First-principles data

Within harmonic transition-state theory on rev-vdW-DF2, the reaction CCHC(O)O* → CCHCO* + O* on Pt(111) (remark: this method missed its lab check on barriers) is found to have a 200 °C forward rate constant, log10(k/s⁻¹) of -0.3, a 300 °C forward rate constant, log10(k/s⁻¹) of 2.0, a 400 °C forward rate constant, log10(k/s⁻¹) of 3.7 and a log₁₀(k_−1/s⁻¹), reverse step, per site with θ = 1 for each reacting adsorbate, T = 300 °C of 4.4.

Within harmonic transition-state theory on optB88-vdW//rev-vdW-DF2, the reaction Ru(CH2CHCHCH2)(PhEt)* → Ru(cyclo[C(CHCH3)CHCHCHCHCH])(CH2CHCHCH2)* + H* on Ru(10-11) (PhEt: ethylbenzene) (remark: the same calculation in rev-vdW-DF2 missed its lab check on barriers; an adsorbate's ring lies on the surface, and has nearly left its metal) is found to have a 200 °C forward rate constant, log10(k/s⁻¹) of 6.8, a 300 °C forward rate constant, log10(k/s⁻¹) of 7.8 and a 400 °C forward rate constant, log10(k/s⁻¹) of 8.5.

SiH₃* dissociation to SiH₂* + H* on the Ru/Si termination of CsCl-type RuSi(110), Si-precovered at 14.4 nm⁻² (0.97 nm² of surface per periodic cell) was studied in harmonic transition-state theory on optB88-vdW//rev-vdW-DF2 (remark: the same calculation in rev-vdW-DF2 missed its lab check on clean surfaces' barriers; the surface itself rearranges; the barrier may be too high, as the path starts above the reactants' lowest state), where its 200 °C forward rate constant, log10(k/s⁻¹) equals 2.0, its 300 °C forward rate constant, log10(k/s⁻¹) equals 3.7, its 400 °C forward rate constant, log10(k/s⁻¹) equals 4.9 and its log₁₀(k_−1/s⁻¹), reverse step, per site with θ = 1 for each reacting adsorbate, T = 300 °C equals 3.6.

Co(CH₂CHCH₂)(CO)₃* + H* -> Co(CO)₃* + CH₃CHCH₂* on Co/Si-terminated CoSi₂ (110) was studied in harmonic transition-state theory on r2SCAN+rVV10//rev-vdW-DF2 (remark: the same calculation in rev-vdW-DF2 missed its lab check on barriers; an adsorbed state has a lower form, perhaps behind a barrier; the path may rise further; only an estimate, as no saddle converged), where its log10(kf/s⁻¹) at 200 °C, per site at unit coverages equals 8.3, its log10(kf/s⁻¹) at 300 °C, per site at unit coverages equals 8.9 and its log10(kf/s⁻¹) at 400 °C, per site at unit coverages equals 9.3.

Within harmonic transition-state theory on r2SCAN+rVV10//rev-vdW-DF2, the reaction CH2C* → CHC* + H* on Al-terminated Ni2Al3(10-11) (remark: the same calculation in rev-vdW-DF2 missed its lab check on barriers) is found to have a 200 °C forward rate constant, log10(k/s⁻¹) of -3.0, a 300 °C forward rate constant, log10(k/s⁻¹) of -0.1, a 400 °C forward rate constant, log10(k/s⁻¹) of 1.9 and a log₁₀(k_−1/s⁻¹), reverse step, per site with θ = 1 for each reacting adsorbate, T = 300 °C of 4.0.

Within harmonic transition-state theory on optB88-vdW//rev-vdW-DF2, the decomposition of adsorbed Ni(cyclo[CCHCHCHCH])(NO) to adsorbed Ni(NO) and adsorbed cyclo[CCHCHCHCH] on the aluminum-terminated (100) surface of NiAl (remark: the same calculation in rev-vdW-DF2 missed its lab check on barriers; an adsorbate's ring lies on the surface, and has nearly left its metal; a lower path, on which other bonds change too, may exist) is found to have a 200 °C forward rate constant, log10(k/s⁻¹) of 4.6, a 300 °C forward rate constant, log10(k/s⁻¹) of 6.0 and a 400 °C forward rate constant, log10(k/s⁻¹) of 7.1.

Within harmonic transition-state theory on RPBE//rev-vdW-DF2, the loss of one H atom from adsorbed CH₂CHCH to the Ir(100) surface, leaving CHCHCH* and H* is found to have a 200 °C forward rate constant, log10(k/s⁻¹) of 12.6, a 300 °C forward rate constant, log10(k/s⁻¹) of 12.7, a 400 °C forward rate constant, log10(k/s⁻¹) of 12.8 and a log₁₀(k_−1/s⁻¹), reverse step, per site with θ = 1 for each reacting adsorbate, T = 300 °C of 7.3.

H transfer from adsorbed CH₃CH(CH₃)OH to the surface, leaving adsorbed CH₃CH(CH₃)O, on Rh(111) already bearing 1.9 MeCp ligands per square nanometer (1.57 nm² of surface per periodic cell) was studied in harmonic transition-state theory on optB88-vdW//rev-vdW-DF2 (remark: the same calculation in rev-vdW-DF2 missed its lab check on clean surfaces' barriers; may be too fast, as any rise to the separated fragments isn't counted), where its 200 °C forward rate constant, log10(k/s⁻¹) equals 7.6, its 300 °C forward rate constant, log10(k/s⁻¹) equals 8.5 and its 400 °C forward rate constant, log10(k/s⁻¹) equals 9.1.

Within harmonic transition-state theory on r2SCAN+rVV10//rev-vdW-DF2, the reaction SiH2I2* → SiHI2* + H* on Si-terminated tetragonal MoSi2(112) precovered with 4.0 N(CH3)2 per nm² (1.24 nm² cell) (remark: the same calculation in rev-vdW-DF2 missed its lab check on clean surfaces' barriers) is found to have a 200 °C forward rate constant, log10(k/s⁻¹) of 2.1, a 300 °C forward rate constant, log10(k/s⁻¹) of 3.8, a 400 °C forward rate constant, log10(k/s⁻¹) of 5.0 and a log10 of the reactive uptake coefficient at 300 °C, excluding site blocking by the layer of -9.6.

Within harmonic transition-state theory on rev-vdW-DF2, the C₂H₄* → CH₂CH* + H* step on a θ-CuAl₂(101) slab with mixed Al/Cu termination (remark: this method missed its lab check on barriers) is found to have a 200 °C forward rate constant, log10(k/s⁻¹) of 1.6, a 300 °C forward rate constant, log10(k/s⁻¹) of 3.6, a 400 °C forward rate constant, log10(k/s⁻¹) of 5.0, a log₁₀(k_−1/s⁻¹), reverse step, per site with θ = 1 for each reacting adsorbate, T = 300 °C of 2.5 and a reactive sticking coefficient at 300 °C (log10) of -8.6.

Within harmonic transition-state theory on optB88-vdW//rev-vdW-DF2, the reaction HfBr4* + SiH3* → HfBr3* + SiH3Br* on Si-terminated HfSi(210) (axes b < c < a) (remark: the same calculation in rev-vdW-DF2 missed its lab check on barriers; close to its periodic image, so may depend on the cell's size; a lower minimum lies just before the saddle) is found to have a log10(kf/s⁻¹) at 200 °C, per site at unit coverages of -1.3, a log10(kf/s⁻¹) at 300 °C, per site at unit coverages of 1.3 and a log10(kf/s⁻¹) at 400 °C, per site at unit coverages of 3.0.

the surface reaction SiH₄* → SiH₃* + H* on the silicon-terminated (111) face of C54-phase TiSi₂ at an initial CH₃ coverage of 10.3 per nm² (1.36 nm² of surface per periodic cell) was studied in harmonic transition-state theory on rev-vdW-DF2 (remark: this method missed its lab check on clean surfaces' barriers; the surface itself rearranges; the layer has a lower arrangement that the search missed; may include a further rebuilding of the surface), where its 200 °C forward rate constant, log10(k/s⁻¹) equals 1.0, its 300 °C forward rate constant, log10(k/s⁻¹) equals 2.5 and its 400 °C forward rate constant, log10(k/s⁻¹) equals 3.6.

the reaction Al(N(CH3)2)2* + ZrCl4* → Al(N(CH3)2)2Cl* + ZrCl3* on Al-terminated D023-ZrAl3(110) was studied in harmonic transition-state theory on rev-vdW-DF2 (remark: this method missed its lab check on barriers), where its log10(kf/s⁻¹) at 200 °C, per site at unit coverages equals 4.1, its log10(kf/s⁻¹) at 300 °C, per site at unit coverages equals 5.5, its log10(kf/s⁻¹) at 400 °C, per site at unit coverages equals 6.4 and its log₁₀(k_−1/s⁻¹), reverse step, per site with θ = 1 for each reacting adsorbate, T = 300 °C equals 9.1.

Within harmonic transition-state theory on rev-vdW-DF2, H abstraction from CH₃OH* forming CH₃O* and H* on Mo(110) functionalized with 2.3 acac per nm² (1.75 nm² cell, acac: acetylacetonate) (remark: this method missed its lab check on clean surfaces' barriers; the layer has a lower arrangement that the search missed; the barrier may be too high, as the path starts above the reactants' lowest state) is found to have a 200 °C forward rate constant, log10(k/s⁻¹) of 9.0, a 300 °C forward rate constant, log10(k/s⁻¹) of 9.8, a 400 °C forward rate constant, log10(k/s⁻¹) of 10.3 and a log₁₀(k_−1/s⁻¹), reverse step, per site with θ = 1 for each reacting adsorbate, T = 300 °C of -2.4.

the reaction Al(EtCp)I* → Al(EtCp)* + I* on Al/Co-terminated CoAl(110) was studied in harmonic transition-state theory on optB88-vdW//rev-vdW-DF2 (remark: the same calculation in rev-vdW-DF2 missed its lab check on barriers; an adsorbate's ring lies on the surface, and has nearly left its metal; an earlier saddle may be higher), where its 200 °C forward rate constant, log10(k/s⁻¹) equals 6.6, its 300 °C forward rate constant, log10(k/s⁻¹) equals 7.5 and its 400 °C forward rate constant, log10(k/s⁻¹) equals 8.2.

Within harmonic transition-state theory on optB88-vdW//rev-vdW-DF2, Al(C2H5)2(Cp)(ads) → Al(C₂H₅)₂(ads) + Cp(ads) on RuAl(110) with Al/Ru termination (remark: the same calculation in rev-vdW-DF2 missed its lab check on barriers; an adsorbate's ring lies on the surface, and has nearly left its metal) is found to have a 200 °C forward rate constant, log10(k/s⁻¹) of 11.3, a 300 °C forward rate constant, log10(k/s⁻¹) of 11.8 and a 400 °C forward rate constant, log10(k/s⁻¹) of 12.1.

the reaction Ni(CH2CHCH2)2* → Ni(CH2CHCH2)(CH2CCH2)* + H* on Si-terminated NiSi2(111) precovered with 2.6 N(CH3)2 per nm² (1.15 nm² cell) was studied in harmonic transition-state theory on r2SCAN+rVV10//rev-vdW-DF2 (remark: the same calculation in rev-vdW-DF2 missed its lab check on clean surfaces' barriers; the barrier may be too low, as DFT didn't follow the whole path; may be too fast, as any rise to the separated fragments isn't counted), where its 200 °C forward rate constant, log10(k/s⁻¹) equals -1.9, its 300 °C forward rate constant, log10(k/s⁻¹) equals 0.9, its 400 °C forward rate constant, log10(k/s⁻¹) equals 2.9 and its log10 of the reactive uptake coefficient at 300 °C, excluding site blocking by the layer equals 0.0.

the surface reaction Ta(CH₃)₂(NH)Cl₂(a) → Ta(CH₃)₂NCl₂(a) + H(a) on the N termination of ε-TaN(101̄1) was studied in harmonic transition-state theory on RPBE//rev-vdW-DF2 (remark: the barrier may be far too high, as the path may not begin at the reactant's lowest pose), where its 200 °C forward rate constant, log10(k/s⁻¹) equals 4.4, its 300 °C forward rate constant, log10(k/s⁻¹) equals 6.2 and its 400 °C forward rate constant, log10(k/s⁻¹) equals 7.4.